Computed values

| Crystal | Case | Functional | Remark | Result |
|---|---|---|---|---|
| a-GeSe | one H2O molecule, static, min.-energy site, 1 cell, d(center–nearest atom) = 1.11 Å in pristine glass, min. contact d(O···Ge) = 2.00 Å | r²SCAN+rVV10 | a learned potential made the glass | net Bader charge on the molecule -0.02 e; maximum bond length in the molecule 1.012 Å; maximum displacement magnitude among the glass matrix atoms 1.02 Å; glass deformation energy E_def 0.70 eV; residual network strain energy once the penetrant is removed 0.39 eV |
| amorphous TiSi2O6 | one NH3 molecule, at one cell's lowest site, centred 2.28 Å from the nearest atom of the undisturbed glass, closest contact N to Si 1.95 Å, at rest | r²SCAN+rVV10 | a learned potential made the glass | net Bader charge on the molecule 0.05 e; maximum bond length in the molecule 1.025 Å; maximum displacement magnitude among the glass matrix atoms 0.31 Å; glass deformation energy E_def 1.35 eV |
| a-SnO2 | one H2 molecule, static, min.-energy site, 1 cell, d(center–nearest atom) = 2.7 Å in pristine glass, min. contact d(H···O) = 2.45 Å | r²SCAN+rVV10 | a learned potential made the glass; for the intact gas, which may also react with the glass | net Bader charge on the molecule 0.01 e; intramolecular bond distance 0.750 Å; maximum displacement magnitude among the glass matrix atoms 0.04 Å; glass deformation energy E_def 0.01 eV |
| a-ZrSiO4 | one H2 molecule, static, min.-energy site, 1 cell, d(center–nearest atom) = 2.33 Å in pristine glass, min. contact d(H···O) = 2.07 Å | r²SCAN+rVV10 | a learned potential made the glass | net Bader charge on the molecule -0.01 e; intramolecular bond distance 0.753 Å; maximum displacement magnitude among the glass matrix atoms 0.19 Å; glass deformation energy E_def 0.06 eV |